initially unpassivated silver (111) surface with nitrogen adsorbed to an areal density of 3.5 atoms/nm², 0.86 nm² slab cell
functional: r²SCAN+rVV10
remark: a rebuilt layer, which a real surface needn't reach; from a provisional projection
mean ICOHP of the intact Ag–Ag back bonds before modification, for surface Ag bonded to 1 N of the added atoms: -0.61 eV
⟨ICOHP⟩ of intact Ag–Ag backbonds, after modification, surface Ag with 1 added N: -0.59 eV